Simulation summary

DFT (r2SCAN) gives Y2CuAu3 in P4mm a Re(ε) at 633 nm of -1.8 and an imaginary part of the dielectric constant at a wavelength of 633 nm of 21.
DFT (r2SCAN) predicts that SrPdAgIn in R3m has a Re(ε) at 633 nm of -7.1 and an imaginary part of the dielectric constant at a wavelength of 633 nm of 3.6.
DFT (r2SCAN) predicts that Pd₂Bi in Cmcm, orthorhombic has a Re(ε) at 633 nm of -4.0 and an imaginary part of the dielectric constant at a wavelength of 633 nm of 25.
DFT (r2SCAN) gives Ca₂Ni₃AlAs₄ in P-4m2, tetragonal a Re(ε) at 633 nm of 5.9 and an imaginary part of the dielectric constant at a wavelength of 633 nm of 10.